Simulation summary

According to HSE06-D3(BJ) on r2SCAN+rVV10 geometries, the AbC AbC-stacked PtSSe/HfS2 heterobilayer with PtSSe on top, ordered S-Pt-Se from the bottom (bottom-up stacking notation, uppercase anions, strained into a commensurate 1×1 cell) (remark: not checked against measurements) has a potential step ΔV (upper minus lower vacuum) of 642.6 mV.
According to PBEsol ΔSCF on HSE06 geometries, an O atom (bonded to 1 C at 1.42 Å and 1 Si at 1.68 Å with an angle of 116°; 1.4 Å from the defect's centre; 0.4 Å into the amorphous SiO2 from the interface) at a Si vacancy (charge +1; spin moment 1 μB; 0.7 Å into the 4H-SiC from the interface) in a stack of SiO2/4H-SiC(11-20) (remark: atoms' shifts narrowly missed their lab check; one small model of the interface; the mean of any spin-split line; includes a wider rearrangement of the stack; atoms move off their sites) has an O 1s core-level shift relative to the same atom in the defect-free structure of 0.82 eV.
According to r²SCAN, diffusion of the Hf_Y-V_Y complex in C-type Y2O3 (path: the lowest for long-range travel, charge -2) (remark: a rival form or path lies close; not checked against measurements) has a lowest principal value of the elastic dipole difference, saddle point minus orientation-averaged ground state (positive = expansive) of -4.9 eV, a second-largest eigenvalue of the migration dipole tensor P_sad − ⟨P_gs⟩, ground state averaged over its orientations, positive sign for dilation of 7.3 eV and a ΔP_max, largest principal elastic dipole of the transition state after subtracting the orientation-averaged ground-state dipole (positive for dilatation of the crystal) of 16.5 eV.
At the r2SCAN+rVV10 level, single Zn atom on freestanding 1T-HfS2 monolayer with two S vacancies at nearest sites on opposite faces (remark: not checked against measurements) shows a trans-sheet penetration energy barrier measured from the deepest adsorption or binding site of 0.92 eV.